DFT results

According to PBEsol, Li₂NbVTe₄ (lithium niobium vanadium telluride) in P-6m2, hexagonal has an elastic constant C13 of 33.29 GPa, an elastic constant C33 of 77.84 GPa, an elastic constant C44 of 35.44 GPa, a Poisson's ratio (Hill average) of 0.231, a longitudinal speed of sound in a polycrystal of 3.984 km/s and a transverse speed of sound in a polycrystal of 2.358 km/s.
At the PBEsol level, Ba₂PdNiSb₂ (barium palladium nickel antimonide) in P-6m2, hexagonal shows an elastic constant C13 of 30.80 GPa, an elastic constant C33 of 73.80 GPa, an elastic constant C44 of 24.56 GPa, a largest spin moment on one atom of 0.167 μB, a Poisson's ratio (Hill average) of 0.333 and a longitudinal speed of sound in a polycrystal of 3.577 km/s.
According to PBEsol, Mn2NiAl3 in P4/mmm has an elastic constant C13 of 124.6 GPa, an elastic constant C33 of 157.4 GPa, an elastic constant C44 of 136.1 GPa, a largest spin moment on one atom of 2.138 μB, a Poisson's ratio (Hill average) of 0.261 and a longitudinal speed of sound in a polycrystal of 6.856 km/s.
At the vdW-DF3-opt1 level, VGe2 in I4/mmm shows an elastic constant C13 of 74.18 GPa, an elastic constant C33 of 273.7 GPa, an elastic constant C44 of 143.1 GPa, a Poisson's ratio (Hill average) of 0.192, a longitudinal speed of sound in a polycrystal of 6.147 km/s and a transverse speed of sound in a polycrystal of 3.795 km/s.
At the LDA level, MgZrN₂ (magnesium zirconium nitride) in I4₁/amd, tetragonal shows an elastic constant C13 of 116.5 GPa, an elastic constant C33 of 306.6 GPa, an elastic constant C44 of 154.6 GPa, a Poisson's ratio (Hill average) of 0.213, a longitudinal speed of sound in a polycrystal of 8.711 km/s and a transverse speed of sound in a polycrystal of 5.262 km/s.
According to PBEsol, ordered Sr₀.₈Ba₀.₂S in I4/mmm, tetragonal has an elastic constant C13 of 18.20 GPa, an elastic constant C33 of 117.8 GPa, an elastic constant C44 of 23.77 GPa, a Poisson's ratio (Hill average) of 0.242, a longitudinal speed of sound in a polycrystal of 4.928 km/s and a transverse speed of sound in a polycrystal of 2.875 km/s.
At the PBEsol level, K₂TeO₄ in I4/mmm, tetragonal shows an elastic constant C13 of 26.81 GPa, an elastic constant C33 of 102.4 GPa, an elastic constant C44 of 19.42 GPa, a Poisson's ratio (Hill average) of 0.256, a longitudinal speed of sound in a polycrystal of 5.452 km/s and a transverse speed of sound in a polycrystal of 3.123 km/s.
According to HSE06, In₂BiSe (indium bismuth selenide) in P4/mmm, tetragonal has an elastic constant C13 of 20.37 GPa, an elastic constant C33 of 119.2 GPa, an elastic constant C44 of 19.55 GPa, a Poisson's ratio (Hill average) of 0.285, a longitudinal speed of sound in a polycrystal of 3.367 km/s and a transverse speed of sound in a polycrystal of 1.845 km/s.
At the r2SCAN level, BaGe3O4 in P-62c shows an elastic constant C13 of 23.34 GPa, an elastic constant C33 of 181.7 GPa, an elastic constant C44 of 40.55 GPa and a Poisson's ratio (Hill average) of 0.267.
According to r2SCAN, Sc3Co2Zn in P4/mmm has an elastic constant C13 of 60.86 GPa, an elastic constant C33 of 146.7 GPa, an elastic constant C44 of 66.24 GPa, a largest spin moment on one atom of 1.243 μB, a Poisson's ratio (Hill average) of 0.234 and a longitudinal speed of sound in a polycrystal of 5.654 km/s.
According to LDA, Ba₂PbTe₃ (barium lead telluride) in P-3m1, trigonal has an elastic constant C13 of 35.80 GPa, an elastic constant C33 of 58.94 GPa, an elastic constant C44 of 36.78 GPa, a Poisson's ratio (Hill average) of 0.290, a longitudinal speed of sound in a polycrystal of 3.325 km/s and a transverse speed of sound in a polycrystal of 1.808 km/s.
At the r2SCAN level, the Mn-Ru-Ga compound MnRu₅Ga₄ in P4/mmm, tetragonal (on the lattice of MnCo5Ga4) shows an elastic constant C13 of 330.4 GPa, an elastic constant C33 of 609.5 GPa, an elastic constant C44 of 216.7 GPa, a largest spin moment on one atom of 2.765 μB, a Poisson's ratio (Hill average) of 0.315 and a longitudinal speed of sound in a polycrystal of 7.376 km/s.
According to PBEsol, the Y-Fe-In compound Y₃FeIn₅ in P-62m, hexagonal (remark: not the ground state) has an elastic constant C13 of 60.50 GPa, an elastic constant C33 of 99.72 GPa, an elastic constant C44 of 62.87 GPa, a largest spin moment on one atom of 1.818 μB, a Poisson's ratio (Hill average) of 0.265 and a longitudinal speed of sound in a polycrystal of 4.259 km/s.
According to r2SCAN+rVV10, PbAs₂S₄ in R-3m, rhombohedral has an elastic constant C13 of 22.03 GPa, an elastic constant C33 of 48.83 GPa, an elastic constant C44 of 20.80 GPa and a Poisson's ratio (Hill average) of 0.414.
According to PBEsol, the Sr-Ag-Bi compound SrAgBi in P-6m2, hexagonal has an elastic constant C13 of 13.76 GPa, an elastic constant C33 of 56.22 GPa, an elastic constant C44 of 13.78 GPa, a Poisson's ratio (Hill average) of 0.289, a longitudinal speed of sound in a polycrystal of 3.050 km/s and a transverse speed of sound in a polycrystal of 1.662 km/s.
At the PBEsol level, RbYbS₂ (rubidium ytterbium sulfide) in P6₃/mmc, hexagonal shows an elastic constant C13 of 26.58 GPa, an elastic constant C33 of 90.80 GPa, an elastic constant C44 of 28.63 GPa, a Poisson's ratio (Hill average) of 0.243, a longitudinal speed of sound in a polycrystal of 4.116 km/s and a transverse speed of sound in a polycrystal of 2.397 km/s.
At the PBEsol level, BaVNiP₂ (barium vanadium nickel phosphide) in I-4m2, tetragonal shows an elastic constant C13 of 54.34 GPa, an elastic constant C33 of 108.2 GPa, an elastic constant C44 of 45.55 GPa, a largest spin moment on one atom of 0.934 μB, a magnetocrystalline anisotropy (positive for an easy axis) of 0.001 meV/atom and a magnetocrystalline anisotropy per volume (positive for an easy axis) of 0.011 MJ/m³.
At the HSE06 level, the Zr-Mn-Zn compound Zr₂MnZn in P4/mmm, tetragonal shows an elastic constant C13 of 90.67 GPa, an elastic constant C33 of 206.7 GPa, an elastic constant C44 of 84.15 GPa, a Poisson's ratio (Hill average) of 0.275, a longitudinal speed of sound in a polycrystal of 5.524 km/s and a transverse speed of sound in a polycrystal of 3.077 km/s.
At the PBEsol level, Ag₂CdSiS₄ in I-42m, tetragonal shows an elastic constant C13 of 60.40 GPa, an elastic constant C33 of 85.32 GPa, an elastic constant C44 of 22.97 GPa, a Poisson's ratio (Hill average) of 0.379, a longitudinal speed of sound in a polycrystal of 4.473 km/s and a transverse speed of sound in a polycrystal of 1.975 km/s.
At the PBEsol level, the Ir-Co-Al compound Ir₂CoAl₄ in P4/mmm, tetragonal shows an elastic constant C13 of 151.9 GPa, an elastic constant C33 of 249.8 GPa, an elastic constant C44 of 83.58 GPa, a largest spin moment on one atom of 0.437 μB, a Poisson's ratio (Hill average) of 0.335 and a longitudinal speed of sound in a polycrystal of 5.398 km/s.
At the HSE03 level, the Ti-Zn-In compound TiZnIn₂ in P4/mmm, tetragonal shows an elastic constant C13 of 54.97 GPa, an elastic constant C33 of 166.9 GPa, an elastic constant C44 of 45.55 GPa, a Poisson's ratio (Hill average) of 0.260, a longitudinal speed of sound in a polycrystal of 4.597 km/s and a transverse speed of sound in a polycrystal of 2.619 km/s.
At the r2SCAN level, BaZrN2 in I-42d shows an elastic constant C13 of 72.16 GPa, an elastic constant C33 of 77.29 GPa, an elastic constant C44 of 38.68 GPa, a Poisson's ratio (Hill average) of 0.344, a longitudinal speed of sound in a polycrystal of 4.790 km/s and a transverse speed of sound in a polycrystal of 2.335 km/s.
At the PBEsol level, ordered Mg₀.₂Zn₀.₈S₀.₆Se₀.₄ in I-4m2, tetragonal (on the lattice of CdZn4S3Se2) shows an elastic constant C13 of 51.51 GPa, an elastic constant C33 of 89.46 GPa, an elastic constant C44 of 34.62 GPa, a Poisson's ratio (Hill average) of 0.312, a longitudinal speed of sound in a polycrystal of 4.889 km/s and a transverse speed of sound in a polycrystal of 2.553 km/s.
At the r2SCAN level, the V-Ir-Zn compound VIr₂Zn in P4/mmm, tetragonal shows an elastic constant C13 of 203.7 GPa, an elastic constant C33 of 275.2 GPa, an elastic constant C44 of 129.4 GPa, a Poisson's ratio (Hill average) of 0.322, a longitudinal speed of sound in a polycrystal of 4.912 km/s and a transverse speed of sound in a polycrystal of 2.515 km/s.